Computed values

Ba$_{3}$Ge$_{8}$Si$_{4}$O$_{27}$ [#5], Cr at the Ge position (Cr$_{\mathrm{Ge}}$) by derived from HSE06, and from the study of a defect (r2SCAN, against HSE06's band edges) -> depth of the Cr acceptor level from the nearest band edge 1.81 eV